Simulation summary

Q: What does DFT-PBEsol give for the (1 1 0) facet of cadmium fluoride (CdF<sub>2</sub>) (space group P4<sub>2</sub>/mnm, no. 136) (7.2 Å film)?
A: The surface energy per unit area is 0.40 J/m^2.